Calculated properties

| Compound | Symmetry | System | Theory | Remark | Result |
|---|---|---|---|---|---|
| amorphous-phase In2O3 | - | In atom (bonded to 6 O at 2.01 to 2.60 Å), sample 5, generated by quenching, no defect introduced | LAK on r2SCAN geometries | such values missed their lab check, which had only other elements; a learned potential made the glass | ¹¹⁵In NQCC (C_Q) -388 MHz |
| Ru(cyclo[CCHCHCHCHCH]) adsorbed on Ru/Si-terminated CsCl-type RuSi(110) precovered with 14.4 Si per nm² | - | 0.97 nm² cell | rev-vdW-DF2 | this method missed its lab check on clean surfaces; the surface itself rearranges | formation energy referenced to solid Ru and gas-phase CH4 and H2 5.92 eV |
| perovskite CaTiO3 with 1 Ca replaced by Nd and 1 Ti by Al in a supercell of 8 formula units | - | space group P1, single quasi-random configuration, relaxed stress-free cell | r2SCAN+rVV10 | not checked against measurements | effective number of neighbours coordinating neodymium 8.5; largest neodymium shift from the ideal position 0.16 Å; average distance from Ti to its bonded neighbors 1.949 Å; shortest Ti–X bond (X = any bonded atom) 1.901 Å; effective number of neighbours coordinating titanium 6; largest titanium shift from the ideal position 0.05 Å |
| polar orthorhombic (Pca21) Hf0.25Zr0.75O2 with Ca on 6.25% of the cation sites and compensating vacancies on 3.12% of the O sites | - | zero stress, one Zr23Hf7Ca2O62 special quasirandom structure (SQS) | HSE06 | - | average clamped static dielectric constant 23.8; long-axis (a) static dielectric constant, strain-clamped 20.6; clamped static relative permittivity along b 24.3; ε_cc(0) at fixed strain, c being the polar axis 26.4 |
| N_O-F complex near the a-SiO2/a-InGaZnO4 interface | - | 3.0 Å into the a-InGaZnO4 from interface 1 | HISS | one site in one model; not checked against measurements | detachment energy of fluorine as a free atom when the Fermi level lies at the conduction band edge of amorphous InGaZnO4 3.55 eV |
| a-Ga-Zn-O (cation ratio Ga:Zn = 1:5) | - | O atom (bonded to 1 Ga and 3 Zn; 3.15 Å from the defect) at an O vacancy holding one H (charge +1; as H on metal; the missing O was bonded to 4 Zn; nearest metals Zn at 1.9 Å, Zn at 2.0 Å, Zn at 2.0 Å, Zn at 2.4 Å and Zn at 3.1 Å) | r2SCAN | such values missed their lab check; a learned potential made the glass | C_Q(¹⁷O) -2.27 MHz; asymmetry η_Q of the quadrupole coupling tensor 0.70 |
| wurtzite gallium nitride | - | Fe dopant on a Ga site adjacent to a Ge dopant on a Ga site, charge +1, spin 5/2, about Cs symmetry, nucleus: Ga with 4 N at 1.95 Å, 3.19 Å from the atom with the most spin | r2SCAN on HSE06 geometries | - | ⁶⁹Ga quadrupole coupling constant 2.66 MHz; Voronoi atomic spin population ρ 0.012 electrons |
| alpha-quartz SiO2 | P3221 | As on Si's site next to C on O's site, net spin 0 μB at charge +1 and 1 μB at charge 0 | HISS | it has rearranged away from the named sites; the same atoms are lower as another defect; such values missed their lab check | relaxation energy in charge state +1, from the equilibrium geometry of charge state 0 1.49 eV; electron–phonon coupling strength (Huang–Rhys factor) in charge state +1, from the geometry of charge state 0 34; effective harmonic phonon energy of the q = +1 potential energy curve in the +1/0 configuration coordinate diagram 37 meV; relaxation energy in charge state 0, from the equilibrium geometry of charge state +1 1.53 eV; electron–phonon coupling strength (Huang–Rhys factor) in charge state 0, from the geometry of charge state +1 32; effective harmonic phonon energy of the q = 0 potential energy curve in the +1/0 configuration coordinate diagram 40 meV |
| OH/H-terminated Si(100)-(2×1) (one of each per dimer, all OH on the same side of the dimer row) | - | N atom (in a molecule with no bond to the surface; bonded to H and 2 C) of intact adsorbed imidazole, surface concentration Γ = 0.85 nm⁻² | r2SCAN on r2SCAN+rVV10 geometries | the surface is metastable, as it has a lower form | ground-state QTAIM charge of N -1.38 e; QTAIM charge of N in the presence of the core hole, including the hole's charge -1.29 e; screening electrons gained by the adsorbate with the core hole (Bader count, which overstates charge transfer) 0.10 |
| single W adatom on the Ta_0.75Pt_0.25 top layer of Ta(110) | - | - | r2SCAN+rVV10 | the added element's arrangement is assumed | exchange-reaction energy with a surface atom -1.043 eV |
| solid Co(C13H14) (C13H14 has SMILES c1c[cH-]c(CCCc2ccc[cH-]2)c1) | - | molecular crystal, space group Pc, 2 formula units per primitive cell | rev-vdW-DF2 | this method missed its lab check on differences between like compounds; this functional's sublimation energies depend on the pseudopotentials | intramolecular energy change on going from the crystal conformation to the relaxed gas-phase conformation -0.6 kJ mol⁻¹ |
| orthorhombic silicon carbodiimide nitride | No. 41 | Re dopant on a C site | r2SCAN with HSE06 band edges | such peaks were too low in GaN | emission maximum assuming radiative electron capture by a center of charge 0 2.26 eV |
| a 5-atom Sb cluster on Ru(0001), with a quarter layer of O in hcp hollows (2×2) | - | lowest form found, unreacted with the surface | PBEsol | the same calculation in r2SCAN+rVV10 missed its lab check; rests on an intact structure that is metastable against reacting with the surface | fragmentation energy into adsorbed clusters of 3 and 2 atoms -0.80 eV |
| SiGe (F-43m) with V replacing 1.56% of the Si atoms (3.7×10²⁰ cm⁻³) | - | non-SOC calculation, ordered alloy host at its undoped r2SCAN lattice constants, periodic neutral impurity array | LAK on r2SCAN geometries | not checked against measurements | computed E_C − E_V of the undoped host 1.111 eV |
| a-In-Ga-O (cation ratio In:Ga = 1:2) | - | Ga atom (bonded to 5 O at 1.88 to 2.06 Å), sample 5, generated by quenching, no defect introduced | r2SCAN with semicore states | such values missed their lab check; a learned potential made the glass | ⁷¹Ga quadrupole coupling constant (C_Q) 9.1 MHz |
| (0001) surface of LaF3 | - | ligand transfer F* + SiCl3(CH3) → Cl* + SiFCl2(CH3), which hands Cl to a top La atom (originally bonded to 9 F), A = 1.33 nm² per surface cell | RPBE//r2SCAN+rVV10 | not checked against measurements; other bonds change too | E_ads before reaction (negative = bound) 0.87 eV; reaction energy from the separated reactants to the separated products -0.34 eV; ΔE_rxn (separated reactants → adsorbed products, before desorption) -0.11 eV; product desorption energy -0.23 eV |